Simulation summary

formula  symmetry  case  functional  remark  result
Hf2ZrSe3Te3  No. 156  -  LDA+SOC  doubtful: it includes the strain energy of another functional's geometry  formation energy -1.1 eV/atom
AgTlSe  Pnma  -  HSE06 hybrid DFT  -  calculated band gap 1.2 eV
Pt2Sb  P4/nmm  -  TPSS  doubtful: it includes the strain energy of another functional's geometry  formation energy -0.2 eV/atom
SnPbGe2  No. 160  -  r2SCAN meta-GGA  -  density 6.460 g/cm³; mean distance to the nearest neighbour 2.678 Å; lattice constant a 4.406 Å; lattice constant c 21.61 Å; mean distance from the Pb site to its 4 nearest neighbours 2.722 Å
Zr2WMoN4  No. 8  -0.5% (001) biaxial strain  PET-OMAD-S (machine-learned potential)  -  volume 11 Å³/atom
Hf3Zr2N5  No. 166  -1% (0001) biaxial strain  vdW-DF-C09  -  volume 12 Å³/atom
Ti2CTe2  No. 139  -  DFT-LDA  -  bulk modulus 58 GPa
InGaS2  -  two-dimensional structure  DFT (PBE)  -  calculated smallest direct gap 1.856 eV